We ran r2SCAN with semicore states on an O atom (bonded to 4 In at 2.12 to 2.35 Å) in amorphous In2O3 (defect-free, quenched sample 6) (remark: such values missed their lab check; a learned potential made the glass; the sign means little, as η is near 1) and found that its nuclear quadrupole coupling constant C_Q of ¹⁷O is -1.51 MHz.
When an O atom (bonded to 3 Ga; 3.46 Å from the defect) (the lower in coupling of 2 such) at interstitial H (charge +1; as a hydroxyl; nearest metals Ga at 2.4 Å, Ga at 2.4 Å, Ga at 2.5 Å, Ga at 2.5 Å and Ga at 2.6 Å) in Ga2O3 (amorphous) is calculated with HSE06 on r2SCAN geometries (remark: such values missed their lab check; a learned potential made the glass), the nuclear quadrupole coupling constant C_Q of ¹⁷O is 5.10 MHz.
We ran r2SCAN with semicore states on an O atom (bonded to 2 Ga and 2 Zn at 1.91 to 2.24 Å) in amorphous Ga-Zn mixed oxide with a molar Ga-to-Zn ratio of 1:2 (defect-free, quenched sample 7) (remark: such values missed their lab check; a learned potential made the glass; the sign means little, as η is near 1) and found that its nuclear quadrupole coupling constant C_Q of ¹⁷O is -3.73 MHz.
We ran LAK on r2SCAN geometries on an O atom (bonded to 2 Ga and 1 Zn; 2.70 Å from the defect) at an O vacancy holding one H (charge +1; as H on metal; the missing O was bonded to 2 Ga and 1 Zn; nearest metals Ga at 1.9 Å, Ga at 2.0 Å, Zn at 2.6 Å, Zn at 3.0 Å and Zn at 3.4 Å) in amorphous Ga-Zn mixed oxide with a molar Ga-to-Zn ratio of 1:5 (remark: such values missed their lab check; a learned potential made the glass) and found that its nuclear quadrupole coupling constant C_Q of ¹⁷O is 4.56 MHz.
When an O atom (bonded to 1 In and 2 Ga; 2.67 Å from the defect) at an O vacancy (charge 0; the missing O was bonded to 3 Ga; nearest metals Ga at 1.4 Å, Ga at 1.6 Å, Ga at 2.3 Å, In at 3.2 Å and In at 3.7 Å) in amorphous In-Ga mixed oxide with a molar In-to-Ga ratio of 1:2 is calculated with DFT (r2SCAN) (remark: such values missed their lab check; a learned potential made the glass; includes a lasting rearrangement of the glass), the nuclear quadrupole coupling constant C_Q of ¹⁷O is 5.26 MHz and the asymmetry parameter of the nuclear quadrupole interaction is 0.82.
We ran HSE06 on r2SCAN geometries on an O atom (bonded to 2 In, 1 Ga and 1 Zn; 2.68 Å from the defect) at an O vacancy (charge 0; the missing O was bonded to 1 In and 2 Ga; nearest metals In at 1.2 Å, Ga at 1.6 Å, Ga at 3.2 Å, Ga at 3.3 Å and Ga at 3.4 Å) in amorphous In-Ga-Zn oxide (In:Ga:Zn = 1:4:1) (remark: such values missed their lab check; a learned potential made the glass; includes a lasting rearrangement of the glass) and found that its nuclear quadrupole coupling constant C_Q of ¹⁷O is -2.97 MHz.
We ran LAK on r2SCAN geometries on an O atom (neighbours Ga at 1.84 Å (which has 4 O), Ga at 2.01 Å (4 O), Zn at 2.05 Å (5 O), Ga at 2.23 Å (5 O); 2.58 Å from the defect) at an O vacancy (charge +2; the missing O was bonded to 3 Ga; nearest metals Ga at 2.1 Å, Ga at 2.6 Å, Ga at 2.7 Å, Ga at 2.9 Å and Ga at 3.8 Å) in amorphous Ga-Zn oxide (Ga:Zn = 5:1) (remark: such values missed their lab check; a learned potential made the glass; includes a lasting rearrangement of the glass) and found that its nuclear quadrupole coupling constant C_Q of ¹⁷O is 2.30 MHz and its asymmetry parameter of the nuclear quadrupole interaction is 0.68.
We ran DFT (r2SCAN) on an O atom (bonded to 3 Ga; 3.99 Å from the defect) at interstitial H (charge -1; as H on metal; nearest metals Zn at 1.7 Å, Zn at 1.7 Å, Ga at 2.5 Å, Ga at 3.1 Å and Ga at 3.3 Å) in amorphous Ga-Zn mixed oxide with a molar Ga-to-Zn ratio of 2:1 (remark: such values missed their lab check; a learned potential made the glass; usually not the lowest form at this charge; includes a lasting rearrangement of the glass) and found that its nuclear quadrupole coupling constant C_Q of ¹⁷O is 5.20 MHz and its asymmetry parameter of the nuclear quadrupole interaction is 0.76.
When an O atom (bonded to 1 Ga and 2 Zn at 1.84 to 1.88 Å) in amorphous Ga-Zn oxide (Ga:Zn = 1:1) (defect-free, quenched sample 3) is calculated with LAK on r2SCAN geometries (remark: such values missed their lab check; a learned potential made the glass), the nuclear quadrupole coupling constant C_Q of ¹⁷O is 4.53 MHz.
We ran DFT (r2SCAN) on an O atom (bonded to 2 In and 2 Zn; 3.58 Å from the defect) at an O vacancy with one H 2.2 Å away (charge -1; as H on metal; the missing O was bonded to 1 Ga and 2 Zn; the metals nearest to the vacant site are In at 1.6 Å, In at 1.8 Å, Ga at 2.5 Å, Zn at 2.6 Å and Zn at 3.2 Å) in amorphous In-Ga-Zn oxide (In:Ga:Zn = 2:1:3) (remark: such values missed their lab check; a learned potential made the glass; the structure isn't a minimum in HSE06; metals trap two of the electrons, and in HSE06 such forms are almost never as stable as charge +1; includes a lasting rearrangement of the glass) and found that its nuclear quadrupole coupling constant C_Q of ¹⁷O is 1.61 MHz and its asymmetry parameter of the nuclear quadrupole interaction is 0.31.
We ran HSE06 on r2SCAN geometries on an O atom (bonded to 1 In and 2 Ga; 2.78 Å from the defect) at interstitial H (charge -1; as H on metal; nearest metals Ga at 1.5 Å, Ga at 2.3 Å, Ga at 2.9 Å, Ga at 3.3 Å and In at 3.4 Å) in amorphous In-Ga mixed oxide with a molar In-to-Ga ratio of 1:5 (remark: such values missed their lab check; a learned potential made the glass; usually not the lowest form at this charge) and found that its nuclear quadrupole coupling constant C_Q of ¹⁷O is 5.18 MHz.
We ran LAK on r2SCAN geometries on an O atom (bonded to 2 In and 1 Zn at 1.91 to 2.12 Å) in amorphous In-Zn mixed oxide with a molar In-to-Zn ratio of 1:2 (defect-free, quenched sample 4) (remark: such values missed their lab check; a learned potential made the glass) and found that its nuclear quadrupole coupling constant C_Q of ¹⁷O is 5.26 MHz.
We ran HSE06 on r2SCAN geometries on an O atom (bonded to 4 In; 2.75 Å from the defect) at an O vacancy holding two H (charge +2; as one H on metal and a hydroxyl; the missing O was bonded to 2 In, 1 Ga and 1 Zn; nearest metals Zn at 2.0 Å, In at 2.2 Å, In at 2.3 Å, Ga at 2.5 Å and In at 3.4 Å) in amorphous indium gallium zinc oxide with an atomic ratio of In:Ga:Zn = 1:2:1 (remark: such values missed their lab check; a learned potential made the glass) and found that its nuclear quadrupole coupling constant C_Q of ¹⁷O is -2.53 MHz.
We ran LAK on r2SCAN geometries on an O atom (bonded to 2 In and 1 Zn; 2.83 Å from the defect) at interstitial H (charge -1; as a hydroxyl; nearest metals In at 2.6 Å, In at 2.8 Å, In at 2.8 Å, In at 2.8 Å and In at 3.2 Å) in amorphous In-Zn oxide (In:Zn = 2:1) (remark: such values missed their lab check; a learned potential made the glass; it may ionize in a larger cell; metals trap two of the electrons, and in HSE06 such forms are almost never as stable as charge +1; includes a lasting rearrangement of the glass) and found that its nuclear quadrupole coupling constant C_Q of ¹⁷O is 4.41 MHz.
We ran r2SCAN with semicore states on an O atom (bonded to 3 In and 1 Zn at 2.01 to 2.29 Å) in amorphous indium gallium zinc oxide with an atomic ratio of In:Ga:Zn = 5:1:3 (defect-free, quenched sample 5) (remark: such values missed their lab check; a learned potential made the glass) and found that its nuclear quadrupole coupling constant C_Q of ¹⁷O is 2.02 MHz.
When an O atom (bonded to 1 In and 3 Zn; 3.15 Å from the defect) at an O vacancy holding one H (charge +1; as H on metal; the missing O was bonded to 4 Zn; nearest metals Zn at 1.9 Å, Zn at 2.0 Å, Zn at 2.0 Å, Zn at 3.0 Å and Zn at 3.5 Å) in amorphous In-Zn mixed oxide with a molar In-to-Zn ratio of 1:3 is calculated with DFT (r2SCAN) (remark: such values missed their lab check; a learned potential made the glass), the nuclear quadrupole coupling constant C_Q of ¹⁷O is 2.09 MHz and the asymmetry parameter of the nuclear quadrupole interaction is 0.55.
We ran LAK on r2SCAN geometries on an O atom (bonded to 2 In and 1 Ga; 3.84 Å from the defect) at interstitial H (charge -1; as H on metal; nearest metals Ga at 1.5 Å, Ga at 2.6 Å, Ga at 2.9 Å, In at 2.9 Å and Ga at 3.0 Å) in amorphous In-Ga mixed oxide with a molar In-to-Ga ratio of 1:1 (remark: such values missed their lab check; a learned potential made the glass; usually not the lowest form at this charge; includes a lasting rearrangement of the glass) and found that its nuclear quadrupole coupling constant C_Q of ¹⁷O is 4.78 MHz.
When an O atom (bonded to 2 In and 1 Ga; 3.89 Å from the defect) at interstitial H (charge +1; as a hydroxyl; nearest metals In at 2.6 Å, In at 2.7 Å, Ga at 2.7 Å, In at 2.8 Å and In at 3.0 Å) in amorphous indium gallium zinc oxide with an atomic ratio of In:Ga:Zn = 2:1:2 is calculated with LAK on r2SCAN geometries (remark: such values missed their lab check; a learned potential made the glass; the sign means little, as η is near 1), the nuclear quadrupole coupling constant C_Q of ¹⁷O is 3.59 MHz.
We ran LAK on r2SCAN geometries on an O atom (bonded to 2 In and 2 Ga; 3.26 Å from the defect) at interstitial H (charge +1; as a hydroxyl; nearest metals Ga at 2.4 Å, Zn at 2.5 Å, In at 2.9 Å, Zn at 3.0 Å and Ga at 3.3 Å) in amorphous InGaZnO4 cooled from the melt at 3 K/ps (remark: such values missed their lab check; a learned potential made the glass; the sign means little, as η is near 1) and found that its nuclear quadrupole coupling constant C_Q of ¹⁷O is 2.29 MHz.
We ran DFT (r2SCAN) on an O atom (bonded to 3 In and 1 Zn; 3.30 Å from the defect) at interstitial H (charge +1; as a hydroxyl; nearest metals Zn at 2.5 Å, In at 2.8 Å, In at 2.9 Å, In at 3.0 Å and In at 3.0 Å) in amorphous indium gallium zinc oxide with an atomic ratio of In:Ga:Zn = 10:1:1 (remark: such values missed their lab check; a learned potential made the glass; the structure isn't a minimum in HSE06; includes a lasting rearrangement of the glass) and found that its nuclear quadrupole coupling constant C_Q of ¹⁷O is 1.91 MHz and its asymmetry parameter of the nuclear quadrupole interaction is 0.29.
When an O atom (bonded to 1 In, 1 Ga and 1 Zn at 1.94 to 2.14 Å) in amorphous indium gallium zinc oxide with an atomic ratio of In:Ga:Zn = 2:3:1 (defect-free, quenched sample 4) is calculated with r2SCAN with semicore states (remark: such values missed their lab check; a learned potential made the glass), the nuclear quadrupole coupling constant C_Q of ¹⁷O is 4.54 MHz.
When an O atom (bonded to 3 In and 1 Zn; 2.79 Å from the defect) at interstitial H (charge -1; as H on metal; nearest metals In at 1.8 Å, Zn at 1.9 Å, In at 2.8 Å, Zn at 2.9 Å and In at 2.9 Å) in amorphous In-Zn oxide (In:Zn = 5:1) is calculated with HSE06 on r2SCAN geometries (remark: such values missed their lab check; a learned potential made the glass; usually not the lowest form at this charge; the sign means little, as η is near 1), the nuclear quadrupole coupling constant C_Q of ¹⁷O is 2.19 MHz.
When an O atom (bonded to 2 In and 1 Zn; 3.08 Å from the defect) at an O vacancy (charge +2; the missing O was bonded to 1 In, 1 Ga and 1 Zn; nearest metals Ga at 2.2 Å, In at 2.5 Å, Zn at 2.6 Å, In at 3.1 Å and Ga at 3.5 Å) in amorphous In-Ga-Zn oxide (In:Ga:Zn = 3:2:1) is calculated with LAK on r2SCAN geometries (remark: such values missed their lab check; a learned potential made the glass), the nuclear quadrupole coupling constant C_Q of ¹⁷O is 3.58 MHz.
When an O atom (bonded to 2 In and 1 Ga at 1.86 to 2.18 Å) (the higher in coupling of 2 such) in amorphous indium gallium zinc oxide with an atomic ratio of In:Ga:Zn = 3:1:1 (defect-free, quenched sample 5) is calculated with LAK on r2SCAN geometries (remark: such values missed their lab check; a learned potential made the glass), the nuclear quadrupole coupling constant C_Q of ¹⁷O is 4.59 MHz.
When an O atom (bonded to 4 In; 3.02 Å from the defect) at an O vacancy holding one H (charge +1; as H on metal; the missing O was bonded to 4 In; nearest metals In at 2.2 Å, In at 2.4 Å, In at 2.6 Å, In at 2.7 Å and Ga at 2.9 Å) in amorphous In-Ga mixed oxide with a molar In-to-Ga ratio of 3:1 is calculated with DFT (r2SCAN) (remark: such values missed their lab check; a learned potential made the glass), the nuclear quadrupole coupling constant C_Q of ¹⁷O is 3.31 MHz and the asymmetry parameter of the nuclear quadrupole interaction is 0.83.
When an O atom (bonded to 2 Ga and 1 Zn; 3.29 Å from the defect) at interstitial H (charge +1; as a hydroxyl; nearest metals Ga at 2.4 Å, Zn at 2.6 Å, Zn at 2.6 Å, Ga at 2.8 Å and Zn at 3.1 Å) in amorphous indium gallium zinc oxide with an atomic ratio of In:Ga:Zn = 1:3:6 is calculated with HSE06 on r2SCAN geometries (remark: such values missed their lab check; a learned potential made the glass), the nuclear quadrupole coupling constant C_Q of ¹⁷O is 6.35 MHz.
When an O atom (bonded to 2 In and 1 Ga; 2.84 Å from the defect) at an O vacancy holding two H (charge +2; as one H on metal and a hydroxyl; the missing O was bonded to 1 In and 2 Ga; nearest metals Ga at 1.8 Å, Ga at 2.0 Å, In at 2.6 Å, In at 3.3 Å and In at 3.3 Å) in amorphous In-Ga mixed oxide with a molar In-to-Ga ratio of 2:1 is calculated with DFT (r2SCAN) (remark: such values missed their lab check; a learned potential made the glass; includes a lasting rearrangement of the glass), the nuclear quadrupole coupling constant C_Q of ¹⁷O is 3.30 MHz and the asymmetry parameter of the nuclear quadrupole interaction is 0.15.
When an O atom (bonded to 4 Zn at 1.95 to 2.02 Å) in amorphous indium gallium zinc oxide with an atomic ratio of In:Ga:Zn = 1:1:4 (defect-free, quenched sample 6) is calculated with r2SCAN with semicore states (remark: such values missed their lab check; a learned potential made the glass), the nuclear quadrupole coupling constant C_Q of ¹⁷O is 1.93 MHz.
We ran DFT (r2SCAN) on an O atom (bonded to 2 In and 2 Zn; to 2 In and 1 Zn without the defect; 2.75 Å from the defect) at an O vacancy holding two H (charge 0; as two H on metals; the missing O was bonded to 1 In, 1 Ga and 2 Zn; nearest metals In at 2.1 Å, Zn at 2.1 Å, Zn at 2.1 Å, Ga at 2.5 Å and Zn at 3.4 Å) in amorphous indium gallium zinc oxide with an atomic ratio of In:Ga:Zn = 1:1:2 (remark: such values missed their lab check; a learned potential made the glass) and found that its nuclear quadrupole coupling constant C_Q of ¹⁷O is 3.49 MHz and its asymmetry parameter of the nuclear quadrupole interaction is 0.32.
When an O atom (bonded to 3 In and 1 Ga at 1.90 to 2.26 Å) in amorphous indium gallium zinc oxide with an atomic ratio of In:Ga:Zn = 4:1:1 (defect-free, quenched sample 5) is calculated with r2SCAN with semicore states (remark: such values missed their lab check; a learned potential made the glass), the nuclear quadrupole coupling constant C_Q of ¹⁷O is -2.71 MHz.